DFT results

Calculations on tetragonal Pt10PbGeP2 (I4/mmm) with r²SCAN yield a volume of 15.9 A^3/atom.

With PET-OMat-S (machine-learned potential), we obtain for tetragonal Cr8Rh intermetallic (I4/mmm) an E_f of 0.06 eV/atom.